| formula | space group | observed | method | bulk modulus K [GPa] |
|---|---|---|---|---|
| face-centered cubic palladium | - | bulk modulus = 180 GPa (fcc) | PBE | 171 |
| rhombohedral ordered Ga0.2Al0.8P | R3m | - | PBEsol | 87 |